Computed values

We ran PET-MAD-S 1.6+D3(BJ) (machine-learned potential) on hexagonal Ba3BPO3 (P63/mmc) (+2% isotropic strain within the (0001) plane) and found that its energy relative to the unstrained cell is 6.260 meV/atom and its mean in-plane stress, positive in tension is 2.292 GPa. We ran DFT-PBE on rock-salt SnTe (Fm-3m) (+2% isotropic strain within the (001) plane) and found that its energy relative to the unstrained cell is 8.986 meV/atom and its mean in-plane stress, positive in tension is 2.030 GPa. We ran PET-OMAD-S (machine-learned potential) on orthorhombic HfZrTi2N4 (hafnium zirconium titanium nitride) (Cmmm) (+4.5% isotropic strain within the (001) plane) and found that its energy relative to the unstrained cell is 59.97 meV/atom and its mean in-plane stress, positive in tension is 19.03 GPa. We ran PET-OMAD-S+D3(BJ) (machine-learned potential) on tetragonal AlGa2PAs2 (I-4m2) (+1.5% uniaxial deformation along [100]) and found that its energy relative to the unstrained cell is 1.557 meV/atom and its uniaxial stress, positive in tension is 1.549 GPa. We ran PBE+D3 on trigonal Ga2BAs3 (P3m1) (+3.6% biaxial strain parallel to (10-10), zero out-of-plane strain) and found that its energy relative to the unstrained cell is 29.76 meV/atom and its mean in-plane stress, positive in tension is 5.912 GPa. We ran SevenNet-0 (machine-learned potential) on tetragonal intermetallic LiAg3 (I4/mmm) (+0.5% isotropic strain within the (001) plane) and found that its energy relative to the unstrained cell is 0.118 meV/atom and its mean in-plane stress, positive in tension is 0.210 GPa. We ran PET-MAD-S 1.6 (machine-learned potential) on monoclinic PbSO3 (P21/m) (+2.25% biaxial strain parallel to (010), zero out-of-plane strain) and found that its energy relative to the unstrained cell is 5.925 meV/atom and its mean in-plane stress, positive in tension is 2.566 GPa. When Mn6AuGaC2 (P4/mmm) (+1% biaxial strain in the (100) plane, other dimensions held) is calculated with DFT (r2SCAN) (remark: doubtful: it includes the strain energy of another functional's geometry), the energy relative to the unstrained cell is -9.068 meV/atom. When wurtzite ZnO (P63mc) (+1.5% biaxial strain parallel to (0001), zero out-of-plane strain) is calculated with PW91, the energy relative to the unstrained cell is 5.135 meV/atom and the mean in-plane stress, positive in tension is 4.469 GPa. We ran PBEsol+D3(BJ) on cubic Cs4SeS4 (P-43m) (+1.5% isotropic strain within the (111) plane) and found that its energy relative to the unstrained cell is 1.272 meV/atom and its mean in-plane stress, positive in tension is 0.375 GPa. When monoclinic HfTi3O8 (hafnium titanium oxide) (C2/m) (+1% isotropic strain within the (100) plane) is calculated with DFT-PBEsol, the energy relative to the unstrained cell is 2.100 meV/atom and the mean in-plane stress, positive in tension is 3.285 GPa. When a sheet of MoSSe (+1.5% biaxial strain in its plane) is calculated with DFT (r2SCAN), the energy relative to the unstrained cell is 6.276 meV/atom and the mean in-plane stress, positive in tension is 2.268 N/m.